First-principles data

[DFT-HSE06] tetragonal Mg₂TeS (I4̄2d, no. 122), (101) slab, outermost layer half a plane of Mg, subsurface Te, from the bulk band edges: electron affinity = 3.00 eV
[r²SCAN with HSE06 band edges] tetragonal silver zinc aluminum selenide (AgZn₂AlSe₄) (I4̄2m, no. 121), Al(Zn): transition level above valence band (+1/0) = 2.19 eV, transition level below conduction band (+1/0) = 0.02 eV
[DFT-HSE06] CaGeO3 perovskite (Pnma), La on Ca's site: transition level above valence band (+1/0) = 3.86 eV, transition level below conduction band (+1/0) = 0.02 eV
[DFT-r2SCAN] SiO2 (P-1), (001) surface, ending in O over Si: outer atoms move out from slab middle (O) = 0.14 Å
[r²SCAN with HSE06 band edges] monoclinic KH₃Se₂O₈ (P2₁/c, no. 14), V(H), 4e site (0.23, 0.57, 0.5), in equilibrium with the decomposition products of the host: formation energy with Fermi level in mid gap = 0.19 eV
[DFT-HSE06] YOF (R-3m), Br migration by the interstitial mechanism, rhombohedral, charge -1 (remark: In r2SCAN a form with the displaced host atom further from the guest, or the host further rearranged, lies up to 0.3 eV below the lowest compact form): migration barrier (within the (0 0 1) plane) = 1.03 eV
[DFT-HSE06] monoclinic hafnium zirconate (Pc, no. 7), V(Hf), chemically ordered alloy (remark: v_Hf(0) can rearrange into a lower defect; the host may rearrange around v_Hf(0); v_Hf can rearrange into a lower defect; shallow levels aren't counted): highest stable charge = 0 e
[DFT-r2SCAN] tetragonal yttrium magnesium germanide (Y₂MgGe₂) (P4/mbm, no. 127), (100) slab, outermost layer Ge, subsurface Y: work function = 3.82 eV
[r²SCAN with HSE06 band edges] Zn2VN3 (Cmc21), O on N's site, site 8b at 0.15 0.18 0.39 (remark: further charges may be stable): zero phonon line (hole capture at charge 0) = 2.19 eV, relaxation energy (hole capture at charge 0) = 0.28 eV, mean phonon energy (hole capture at charge 0) = 86 meV, lower bound on the Huang Rhys factor (hole capture at charge 0) = 3.2, classical barrier to nonradiative capture (hole capture at charge 0) = 3.30 eV, emission peak if radiative (hole capture at charge 0) = 1.91 eV
[DFT-r2SCAN] Ba2BiCoO6 (I4/mmm), (101) surface, ending in half a plane of Co over O: tensile surface stress averaged over directions = -1.3 N/m
[DFT-r2SCAN] orthorhombic perovskite barium hafnium sulfide, (100) slab, outermost layer 2 S, subsurface Ba: outer atoms move out from slab middle (S) = -0.14 Å
[r²SCAN+rVV10 with HSE06 band edges] 2H-WS2 (P63/mmc), Mo on W's site, in the growth that favours it most: formation energy with Fermi level at valence band top (charge 0) = -0.03 eV, formation energy with Fermi level at valence band top (charge -1) = 1.91 eV